Computed values

Q: What does r²SCAN+rVV10 shifted to the HSE06 gap give for Rb2BrF [#129]?
A: The refractive index at 589 nm (E ⊥ c) is 1.57 and the nc(589 nm) is 1.56.

Task: estimate the DFT (r2SCAN) result for InSb2O4Cl [#123].
Answer: mean atoms-in-molecules (AIM) charge on In 2.03 e, mean atoms-in-molecules (AIM) charge on Sb 1.95 e, mean atoms-in-molecules (AIM) charge on O -1.30 e and mean atoms-in-molecules (AIM) charge on Cl -0.74 e

Task: estimate the DFT (r2SCAN) result for PtMg3Sr [#11].
Answer: heat of formation -0.4 eV per atom

Q: What does r²SCAN+rVV10 give for C12H12Cl4N2Pt [#2]?
A: The average QTAIM atomic volume of N is 13.0 Å3, the average QTAIM atomic volume of H is 5.2 Å3, the average QTAIM atomic volume of Pt is 20.7 Å3, the average QTAIM atomic volume of C is 10.0 Å3 and the average QTAIM atomic volume of Cl is 30.2 Å3.

Q: What does r²SCAN+rVV10 give for BiSrSe3 [#12]?
A: The B0 is 34 GPa.

Q: What does r²SCAN+rVV10 give for BaCs6I8 [#148]?
A: The distance between the nearest barium and iodine atoms is 3.42 Å and the distance between the nearest cesium and iodine atoms is 3.82 Å.

Q: What does DFT (r2SCAN) give for Al3Be2NiHf3 [#189]?
A: The heat of formation is -0.5 eV per atom.

Q: What does DFT (r2SCAN) give for Ca2CuGa3 [Cm]?
A: The average QTAIM atomic volume of Ca is 14.1 Å3, the average QTAIM atomic volume of Cu is 20.9 Å3 and the average QTAIM atomic volume of Ga is 24.1 Å3.

Q: What does DFT (r2SCAN) give for Fe4Nd2Ba2O11 [#65]?
A: The TN (without 4f moments) is 748 K, the magnetic ordering temperature in the mean-field approximation with 4f moments omitted is 1080 K, the Curie-Weiss temperature ΘCW (4f moments not included) is -1050 K, the energy width of the spin-wave spectrum is 129 meV and the maximum spin-wave velocity is 44 km s⁻¹.

Q: What does r²SCAN+rVV10 give for C28H26N2O4Ti [#5]?
A: The distance between the nearest hydrogen and carbon atoms is 1.08 Å, the distance between the nearest carbon and oxygen atoms is 1.19 Å, the distance between the nearest nitrogen and carbon atoms is 1.19 Å, the shortest C–C distance is 1.38 Å and the distance between the nearest nitrogen and titanium atoms is 2.00 Å.

Q: What does r²SCAN+U shifted to the HSE06 gap give for ZnCoO5P [#2]?
A: The refractive index n (λ → ∞) is 2.04, the electronic part of the relative permittivity (εel) is 4.16, the real refractive index (589 nm) is 2.21, the birefringence in the long-wavelength limit is 0.415, the 589 nm birefringence is 0.662 and the photon energy at which the direct absorption coefficient reaches 1 μm⁻¹ is 2.75 eV.

Q: What does r²SCAN+rVV10 shifted to the HSE06 gap give for Te3SeO8 [P-1]?
A: The photon energy at which the direct absorption coefficient reaches 1 μm⁻¹ is 4.00 eV, the computed E_onset − Eg is 0.03 eV, the photon energy at which the direct absorption coefficient reaches 10 μm⁻¹ is 4.43 eV, the α_direct at λ = 589 nm is 0.00 per μm and the ideal solar cell efficiency for a 0.5 μm thick absorber with direct absorption only is 0.0 %.